Calculated properties

At the HSE06 under pressure (with r2SCAN's cells and pressures) level, Ca2NdNbO6 (P21) (remark: 4f levels left out) shows a change in the lowest direct HSE06 energy gap per unit volumetric strain of -2.14 eV.